DFT results

Task: estimate the TM result for 9R-BaO₃Ru.
Answer: mean density of states in a window of roughly ±0.4 eV centred on EF 0.606 states/eV per atom

Q: What does DFT (PBEsol) give for Sb substituting for P in U2PN2 (P-3m1) (1 in 6)?
A: The substitutional energy is 1.92 eV.

Q: What does r2SCAN-L give for PTeY₂ (R3̄m, no. 166) (remark: doubtful: it includes the strain energy of another functional's geometry)?
A: The formation enthalpy is -1.72 eV/atom.

Q: What does DFT (r2SCAN) give for a neutral Ti vacancy (site 3 of 4) in Ti6NbBi (Amm2) (32-atom cell)?
A: The mean density of states in a window of roughly ±0.4 eV centred on EF is 1.183 states/eV per atom.

Task: estimate the r2SCAN+D3(BJ) result for the (110) surface of AgAuZr₄ (P4/mmm, no. 123) (9.2 Å film).
Answer: vacuum work function 3.79 eV

Q: What does hybrid DFT (HSE06) give for the (110) surface of ZrRhAs (F-43m) (8.5 Å film)?
A: The calculated Eg^dir is 0.593 eV.

Task: estimate the DFT (r2SCAN) result for the Te_I defect in AgHgIS (P2₁2₁2₁, no. 19) (1 in 8).
Answer: cell parameter a 7.184 Å, b-axis length 7.639 Å, lattice constant c 8.649 Å, mean distance between the dopant and its 2 nearest neighbours 2.727 Å and ΔV_atom/V_atom -1.302 %

Task: estimate the SG4 result for a neutral Zr vacancy (next to 6 Se) in Zr3Se2Te4 (P-3m1) (36-atom cell, from the pure elements) (remark: doubtful: it includes the strain energy of another functional's geometry).
Answer: formation energy E_f 6.78 eV

Q: What does HISS give for the (100) surface of Fe₃Pt (I4/mmm, no. 139) (7.3 Å film) (remark: doubtful: it includes the strain energy of another functional's geometry)?
A: The γ_surf is 1.66 J/m^2.

Q: What does PBEsol+DMFT give for a 2D slab of MnS₆Te₂ (C2/m, no. 12) (2 layers)?
A: The calculated bandgap energy is 0.52 eV.

Task: estimate the BLYP result for the Ga_Sc⁰ defect (next to 3 C) in CGa₂NSc₄ (P3̄m1, no. 164) (32-atom cell).
Answer: mean density of states in a window of roughly ±0.4 eV centred on EF 0.526 states/eV per atom

Q: What does DFT (r2SCAN) give for Ag₃AuBaMg₆ (P6̄m2, no. 187)?
A: The formation enthalpy is -0.29 eV/atom.

Q: What does rVV10 give for the V_Y⁰ defect (site 1 of 2) in ClH₂I₃Y₂ (P3m1, no. 156) (32-atom cell, from the pure elements)?
A: The formation energy E_f is 8.23 eV.

Task: estimate the AM05 result for AlHg₂Sr₂Zn (P6̄m2, no. 187).
Answer: calculated bandgap energy 0.00 eV

Task: estimate the DFT (r2SCAN) result for the Hf_Sc defect in CoScZnZr (F4̄3m, no. 216) (1 in 8).
Answer: cell parameter a 6.522 Å and ΔV_atom/V_atom 2.989 %

Q: What does r2SCAN+D3(BJ) give for the (010) surface of CuS₃SrY (P2₁/m, no. 11) (5.8 Å film)?
A: The VBM depth below vacuum is 4.57 eV.

Q: What does hybrid DFT (HSE06) give for the (001) surface of B₁₂Pu (Fm3̄m, no. 225) (11.1 Å film) (remark: doubtful: it includes the strain energy of another functional's geometry)?
A: The γ_surf is 4.22 J/m^2.

Task: estimate the r2SCAN+rVV10 result for the (0001) surface of Ni6ZnGa8 (R-3) (9.7 Å film).
Answer: mean density of states in a window of roughly ±0.2 eV centred on EF 0.297 states/eV per atom

Task: estimate the r2SCAN+D3(BJ) result for Mg substituting for Pt in Ti3Pt (Pm-3n) (1 in 8).
Answer: substitutional energy 3.77 eV

Q: What does DFT (PBEsol) give for the Li_Al defect in A15 AlNb₃ (12.5% Li)?
A: The mean density of states in a window of roughly ±0.4 eV centred on EF is 1.263 states/eV per atom.

Experimentally, undoped InSb (sphalerite, F-43m) has a band gap of 0.17 eV (300 K, direct).
Q: What does hybrid DFT (HSE06) give for As substituting for In in InSb (P3m1) (1 in 18)?
A: The calculated widest gap in the density of states around EF is 0.391 eV, the calculated HOMO-LUMO gap is 0.391 eV, the total spin magnetic moment of the cell is 0.000 μB and the maximum local spin moment is 0.000 μB.

Q: What does SOGGA11 give for ordered Cs₀.₅Rb₀.₅KPtTe₂ (C2, no. 5)?
A: The bulk modulus B0 is 15 GPa.

Q: What does vdW-DF-C09 give for Na substituting for Hf in Hf2ZrIr9 (P4/mmm) (1 in 4) (remark: doubtful: it includes the strain energy of another functional's geometry)?
A: The substitutional energy is 5.62 eV.

Q: What does hybrid DFT (HSE06) give for a slab model of the (112̄0) surface of Cu₂PdY₄Zn (about 7 Å thick ({110} on the underlying cubic axes), with Au for the outermost Cu)?
A: The vacuum work function is 3.42 eV.

Task: estimate the DFT (r2SCAN) result for the V_Zn⁰ defect (site 3 of 3) in Ca₂Ga₃SiZn₄ (P4̄m2, no. 115) (30-atom cell, from the pure elements).
Answer: formation energy E_f 0.35 eV

Task: estimate the DFT-LDA result for the (001) surface of IrSbTe (P2₁3, no. 198) (6.4 Å film).
Answer: γ_surf 1.34 J/m^2

Q: What does hybrid DFT (HSE06) give for a slab model of the (101̄1) surface of Nb₆Ni₇ (about 8 Å thick, with Ti for the outermost Nb)?
A: The vacuum work function is 4.13 eV.

Q: What does DFT (PBEsol) give for the (010) surface of Ba₂InPPb (P2₁/m, no. 11) (9.5 Å film)?
A: The γ_surf is 0.61 J/m^2.

Task: estimate the r2SCAN+SOC result for the Cu_Si⁰ defect in Cu₂MgSi₂Sr (P3̄m1, no. 164) (24-atom cell, from the pure elements) (remark: doubtful: it includes the strain energy of another functional's geometry).
Answer: formation energy E_f 0.68 eV

Task: estimate the DFT (PBEsol) result for the (101̄0) surface of AgAlY (P6̄2m, no. 189) (6.2 Å film).
Answer: γ_surf 1.45 J/m^2

Task: estimate the r2SCAN-L result for the W_Zr defect (14-fold site) in IrTe₂Zr₆ (P31m, no. 157) (1 in 18).
Answer: mean density of states in a window of roughly ±0.4 eV centred on EF 0.677 states/eV per atom

Task: estimate the DFT (r2SCAN) result for Ag4B4TeSSe6 (P1).
Answer: average distance between Te and its 2 nearest neighbours 2.327 Å